DFT results

We ran rev-vdW-DF2 + harmonic transition-state theory on outward diffusion of F at the Si-terminated PtSi(011) surface (axes b < a < c, the most weakly bound atom of an adsorbed layer of 5.1 F atoms/nm² (4 per cell), with the others left on the surface, from its most stable site up to 2.37 Å deep to that on the surface) (remark: not checked against measurements; the saddle leads to a state with a displaced host atom) and found that its rate constant at 200 °C expressed as log₁₀(k/s⁻¹) is -3.7, its rate constant at 300 °C expressed as log₁₀(k/s⁻¹) is -0.9 and its rate constant at 400 °C expressed as log₁₀(k/s⁻¹) is 1.2. We ran transition-state theory on r2SCAN+rVV10 on the reaction Ti-O + CH3OH → Ti-OCH3 + H-O of one molecule with one Ti-O bond in TiO2 (amorphous) (attack on the Ti of an TiO5 unit at one 2.08 Å bond chosen for a low saddle point, leaving O shared by 2 Ti with a bridging angle of 143°) (remark: not checked against measurements; a learned potential made the glass; other bonds change too; the search is unsure in glasses with a metal; the attacked bond doesn't fully break; no tunnelling or back reaction) and found that its log10(k/s⁻¹) at 400 °C, with the molecule already next to the bond is 12.1, its log10 of the number of reactions per bond per second at 400 °C when equilibrated with the gas at 1 bar is 2.6, its log10(k/s⁻¹) at 900 °C, with the molecule already next to the bond is 12.4 and its log10 of the number of reactions per bond per second at 900 °C when equilibrated with the gas at 1 bar is 3.0. We ran RPBE + harmonic transition-state theory on rescaled rev-vdW-DF2 geometries and vibrations on hydrogen outdiffusion at the molybdenum (111) surface (the least strongly bound of 9.7 H/nm² adsorbed atoms (5 per cell), the others staying on the surface, from its preferred site 2.15 to 4.3 Å below the surface up to its preferred site in the top 2.15 Å, without quantum tunnelling) (remark: not checked against measurements) and found that its rate constant at 200 °C expressed as log₁₀(k/s⁻¹) is 11.6, its rate constant at 300 °C expressed as log₁₀(k/s⁻¹) is 11.9 and its rate constant at 400 °C expressed as log₁₀(k/s⁻¹) is 12.2. When outward diffusion of N at the Sc-terminated ScSi(010) surface (axes c < a < b, the most weakly bound atom of an adsorbed layer of 5.2 N atoms/nm² (3 per cell), with the others left on the surface, from its most stable site 2.15 to 4.3 Å deep to that up to 2.15 Å deep) is calculated with rev-vdW-DF2 + harmonic transition-state theory (remark: not checked against measurements), the rate constant at 200 °C expressed as log₁₀(k/s⁻¹) is -0.5, the rate constant at 300 °C expressed as log₁₀(k/s⁻¹) is 1.8 and the rate constant at 400 °C expressed as log₁₀(k/s⁻¹) is 3.4.